Calculated properties

Calculations on ordered GaSe0.75S0.25 in Cm, No. 8 with PET-MAD-S 1.6+D3(BJ) (machine-learned potential) yield a volume per atom of 23.6 Å³ per atom.

Calculations on FeV3Nb2 in P63/mmc, No. 194 with GGA-PBEsol yield a volume per atom of 14.2 Å³ per atom.